First-principles data

crystal & space group & case & theory & remark & γ_surf [J m⁻²] & expt. \\
\hline
α-titanium & P6_3/mmc, No. 194 & (0001) surface plane, 9.2-Å-thick slab & PW91 & doubtful: it includes the strain energy of another functional's geometry & 2.09 & Ti (P63/mmc): mean surface energy = 1.7 J/m² \\
TiNbRu4Al2 & R-3m, No. 166 & (10-10) surface plane, 6.2-Å-thick slab & r²SCAN & doubtful: it includes the strain energy of another functional's geometry & 2.96 & - \\
B33 HfNi & Cmcm, No. 63 & (001) surface plane, 10.2-Å-thick slab & SevenNet-0 (machine-learned potential) & - & 1.80 & - \\
CaB6 (calcium boride) & Pm-3m, No. 221 & (110) surface plane, 8.8-Å-thick slab & GGA-PBEsol & - & 3.11 & - \\
NaBH4 & P42/nmc & (001) surface, 8.7 Å film & r²SCAN & doubtful: it includes the strain energy of another functional's geometry & 0.18 & - \\
ordered CoGe0.5Si0.5 & P2_1, No. 4 & (001) surface plane, 13.5-Å-thick slab & MACE-MPA-0 (machine-learned potential) & - & 1.73 & - \\
ScTiN2 & Pmmn, No. 59 & (010) surface plane, 8.8-Å-thick slab & DFT-LDA & - & 1.54 & - \\
BaMgSi & P4/nmm, No. 129 & (100) surface plane, 11.5-Å-thick slab & PET-OMAD-S (machine-learned potential) & - & 0.79 & - \\
SrSnS3 & Pnma, No. 62 & (010) surface plane, 5.8-Å-thick slab & GGA-PBE & doubtful: it includes the strain energy of another functional's geometry & 0.36 & - \\
CsLiS & P6_3/mmc, No. 194 & (11-20) surface plane, 4.3-Å-thick slab & GGA-PBEsol & - & 0.31 & - \\
Pb2SeTe & P4mm & (110) surface, 6.3 Å film & DFT-LDA & doubtful: it includes the strain energy of another functional's geometry & 0.22 & - \\
Zn2NCl & Pna2_1, No. 33 & (010) surface plane, 7.3-Å-thick slab & GGA-PBEsol & - & 0.76 & - \\
In3AsSb2 & P-3m1, No. 164 & (11-20) surface plane, 8.2-Å-thick slab & PBEsol+D3(BJ) & doubtful: it includes the strain energy of another functional's geometry & 0.93 & - \\
BaLu2Zr & P-6m2, No. 187 & (11-20) surface plane, 6.9-Å-thick slab & GGA-PBE & doubtful: it includes the strain energy of another functional's geometry & 0.81 & - \\
NaTl-type NaIn & - & (001) surface plane, 9.3-Å-thick slab & GGA-PBEsol & doubtful: it includes the strain energy of another functional's geometry & 0.53 & - \\
Nb2Cr2CN & P2_1/m, No. 11 & (010) surface plane, 7.6-Å-thick slab & r²SCAN & doubtful: it includes the strain energy of another functional's geometry & 2.85 & - \\
B20-type manganese monogermanide & - & (001) surface plane, 9.4-Å-thick slab & MACE-MPA-0 (machine-learned potential) & - & 1.24 & - \\
RuCuAl4 & P4/mmm, No. 123 & (101) surface plane, 6.7-Å-thick slab & DFT-LDA & doubtful: it includes the strain energy of another functional's geometry & 1.54 & - \\
SrLa & P-6m2 & (11-20) surface, 5.8 Å film & GGA-PBEsol & - & 0.58 & - \\
ordered GaAs0.75Sb0.25 & Cm, No. 8 & (010) surface plane, 6.1-Å-thick slab & SevenNet-l3i5 (machine-learned potential) & - & 0.46 & - \\
alpha-quartz SiO2 & P3221 & (0001) surface, 9.1 Å film & r2SCAN+D4 & doubtful: it includes the strain energy of another functional's geometry & 2.66 & SiO2 (quartz, P3121): mean surface energy = 0.78 J/m² (powder) \\
hexagonal lanthanum oxysulphide & - & (10-11) surface plane, 6.2-Å-thick slab & PBEsol+D3(BJ) & doubtful: it includes the strain energy of another functional's geometry & 0.94 & - \\
SrCu2Ge2 & I4/mmm, No. 139 & (100) surface plane, 8.4-Å-thick slab & PBE+D3(BJ) & doubtful: it includes the strain energy of another functional's geometry & 1.36 & - \\
PtPdSi2 & Pmn2_1, No. 31 & (100) surface plane, 3.6-Å-thick slab & GGA-PBE & - & 1.13 & - \\